DFT results

S1 Se1 Sn1, isolated sheet, parallel-stacked bilayer, Se on top of S / PET-OMat-S+D3(BJ) (machine-learned potential) / interlayer binding energy of the bilayer 0.199 J m⁻²
Bi1 Sb1 Te3, isolated sheet, bilayer, parallel stacking, Te above subsurface Te / PBE+D3(BJ) / interlayer binding energy of the bilayer 0.474 J m⁻²
ordered In0.5Ga0.5S, isolated sheet, 180°-twisted bilayer, S-on-In stacking / PBE+D3(BJ) / interlayer binding energy of the bilayer 0.285 J m⁻²
bismuth telluride (Bi2Te3), isolated sheet, bilayer, 180° twist, Te on top of Te / DFT (LDA) / interlayer binding energy of the bilayer 0.106 J m⁻²
HfS2, sheet, two layers, turned 180°, S over Hf / PBE+D3(BJ) / interlayer binding energy of the bilayer 0.355 J m⁻²
As1 Br1 Zn2, isolated sheet, parallel-stacked bilayer, Br on top of As / PBE+D3(BJ) / interlayer binding energy of the bilayer 0.195 J m⁻²
SnS2, sheet, two layers, parallel, S over Sn / PBE+D3(BJ) / interlayer binding energy of the bilayer 0.282 J m⁻²
Bi2Te2S, sheet, two layers, parallel, Te over S / PBE+D3(BJ) / interlayer binding energy of the bilayer 0.415 J m⁻²
In2SeS, sheet, two layers, parallel, Se over a hollow / PBE+D3(BJ) / interlayer binding energy of the bilayer 0.296 J m⁻²
Bi1 Sc1 Se2 Te1, isolated sheet, bilayer, one layer rotated by 180°, Te over deeper-lying Se / PET-OMAD-S+D3(BJ) (machine-learned potential) / interlayer binding energy of the bilayer 0.687 J m⁻²
Se1 Te1 W1, isolated sheet, bilayer, 180° twist, Te above a hollow site / optB88-vdW / interlayer binding energy of the bilayer 0.350 J m⁻²
Sc2 Se1 Te2, isolated sheet, parallel-stacked bilayer, Te on top of Sc / PBE+D3(BJ) / interlayer binding energy of the bilayer 0.355 J m⁻²
Mo1 S1 Se1, isolated sheet, bilayer, 0° twist, S at the hollow site / vdW-DF-C09 / interlayer binding energy of the bilayer 0.496 J m⁻²
PtSSe, sheet, two layers, parallel, Se over S / PBE+D3(BJ) / interlayer binding energy of the bilayer 0.285 J m⁻²
Ga1 In1 Se1 Te1, isolated sheet, bilayer, 0° twist, Se at the hollow site / rev-vdW-DF2 / interlayer binding energy of the bilayer 0.251 J m⁻²
Sb1 Sc1 Te3, isolated sheet, parallel-stacked bilayer, Te on top of Sb / r²SCAN+D3(BJ) / interlayer binding energy of the bilayer 0.296 J m⁻²
AsSbSe2Te, sheet, two layers, parallel, Se over As / PBE+D3(BJ) / interlayer binding energy of the bilayer 0.368 J m⁻²
cadmium chloride (CdCl2), isolated sheet, parallel-stacked bilayer, Cl on top of Cd / DFT (LDA) / interlayer binding energy of the bilayer 0.113 J m⁻²
Hf1 S1 Se1, isolated sheet, parallel bilayer, S-on-S stacking / PET-MAD-S 1.6+D3(BJ) (machine-learned potential) / interlayer binding energy of the bilayer 0.334 J m⁻²
platinum diselenide (PtSe2), isolated sheet, bilayer, parallel stacking, Se above subsurface Se / PET-OMAD-S+D3(BJ) (machine-learned potential) / interlayer binding energy of the bilayer 0.931 J m⁻²
S1 Se1 Zr1, isolated sheet, bilayer, 180° twist, S on top of S / PBE+D3(BJ) / interlayer binding energy of the bilayer 0.376 J m⁻²
S1 Se1 Si1, isolated sheet, bilayer, 180° twist, Se on top of Se / PET-OMAD-S+D3(BJ) (machine-learned potential) / interlayer binding energy of the bilayer 0.533 J m⁻²
O3 P1 V1, isolated sheet, bilayer, parallel stacking, O above subsurface O / r²SCAN+rVV10 (remark: doubtful: it includes the strain energy of another functional's geometry) / interlayer binding energy of the bilayer 1.704 J m⁻²
Bi2 Ge1 Se1 Te3, isolated sheet, parallel-stacked bilayer, Se on top of Bi / PET-MAD-S 1.6 (machine-learned potential) (remark: doubtful: it includes the strain energy of another functional's geometry) / interlayer binding energy of the bilayer 0.126 J m⁻²